Simulation summary

Crystal	Space group	System	Theory	Remark	Result
O⁻ production by DEA to gas-phase TeOF3 with TeF3 as the neutral fragment	-	-	B2GP-PLYP-D3(BJ)//ωB97X-D3(BJ)	not checked against measurements	thermochemical threshold Eth(0 K) 1.45 eV
polar orthorhombic (Pca21) Hf0.25Zr0.75O2	-	stress-free, one quasi-random Zr24Hf8O64 cell	DFT-r2SCAN	-	unit-cell dimension a 5.276 Å; cell length b 5.061 Å; c-axis lattice constant 5.088 Å
amorphous InGaZnO4 generated with a cooling rate of 270 K/ps	-	O atom (bonded to 1 In, 1 Ga and 1 Zn; 2.45 Å from the defect) at an O vacancy holding two H (charge 0; as two H on metals; the missing O was bonded to 2 In and 2 Zn; nearest metals Zn at 1.8 Å, Zn at 2.0 Å, In at 2.2 Å, Ga at 3.4 Å and Ga at 3.5 Å)	DFT-r2SCAN	such values missed their lab check; a learned potential made the glass; includes a lasting rearrangement of the glass; the sign means little, as η is near 1	NQCC C_Q for ¹⁷O 4.18 MHz; ηQ 0.93
gas-phase ion-pair formation e⁻ + SnEt2Cl2 → SnEtCl2⁻ + C2H5⁺ + e⁻	-	-	B2GP-PLYP-D3(BJ)//ωB97X-D3(BJ)	not checked against measurements	thermochemical threshold Eth(0 K) 7.68 eV
Ti(NH3)Cl4(a) → TiCl4(a) + NH3(a), TiN(100), N/Ti termination	-	-	optB88-vdW//rev-vdW-DF2	this method puts whole depositions too far uphill	energy change of the surface reaction, each species adsorbed on its own 0.14 eV
amorphous In-Ga-Zn oxide (In:Ga:Zn = 10:1:1)	-	O atom (neighbours In at 2.13 Å (which has 5 O), In at 2.16 Å (5 O), In at 2.28 Å (6 O), In at 2.42 Å (5 O); 2.72 Å from the defect) at an O vacancy (charge 0; the missing O was bonded to 4 In; nearest metals In at 1.9 Å, In at 2.1 Å, In at 2.3 Å, In at 2.3 Å and In at 3.4 Å)	HSE06 ΔSCF on r2SCAN geometries	not checked against measurements; a learned potential made the glass	EB(O 1s) − ⟨EB(O 1s, defect-free film)⟩ 0.07 eV
the (30-32) twin boundary in WC-type TaN	-	-	DFT-PBEsol	not checked against measurements; a lower structure may exist; the cut leaves faces that lie above the crystal's plain ones	work of separation 4.69 J m-2
alpha-quartz SiO2	P3221, #154	pair made of a C-for-O substitution and interstitial Cu, charge 0, spin 1/2, about C1 symmetry, nucleus: Cu with 1 C at 1.82 Å and 1 O at 1.94 Å, part of the defect, 1.82 Å from the atom with the most spin	DFT-HSE06	not checked against measurements	⁶³Cu quadrupole coupling constant CQ 59.8 MHz; quadrupolar asymmetry parameter ηQ 0.44
a-HfO2 (6.7 OH/nm²)	-	surface O atom (bonded to 3 Hf; 3.9 Å below the adsorbate-free surface's top heavy atom) beside intact adsorbed Si(OEt)4, adsorbed at an areal density of 0.84/nm²	PBEsol ΔSCF on r2SCAN+rVV10 geometries	its lab check passed, but had no case like this; one small patch, and a learned potential made the glass; a bond of the surface opens	O 1s core-electron binding energy (CEBE) from the adsorbate-free substrate's vacuum level on a scale anchored to one measured line 534.27 eV; O 1s binding energy shift relative to the substrate peak -0.24 eV
VCl4	P21/c	-	rev-vdW-DF2	open d shells are described poorly without a U	atomic volume 29 Å³/atom
amorphous In-Ga mixed oxide with a molar In-to-Ga ratio of 2:1	-	O atom (bonded to 3 In and 1 Ga; 2.50 Å from the defect) at an O vacancy holding two H (charge +2; as one H on metal and a hydroxyl; the missing O was bonded to 4 In; nearest metals In at 2.1 Å, In at 2.2 Å, In at 2.3 Å, In at 2.6 Å and In at 3.6 Å)	DFT-r2SCAN	not checked against measurements; a learned potential made the glass; without the cell's charged background, about 0.2 eV higher per unit of positive charge; with the core hole its sign may differ	O 1s BE shift (initial state only) vs. mean O BE of the defect-free film 0.53 eV; initial-state contribution to the O 1s binding energy shift, referenced to the same atom with no defect present 0.54 eV
the gas-phase dissociative ionization e⁻ + OsI → Os⁺ + I + 2 e⁻	-	-	PBE0-D3(BJ)//ωB97X-D3(BJ)	not checked against measurements	thermochemical threshold Eth(0 K) 10.76 eV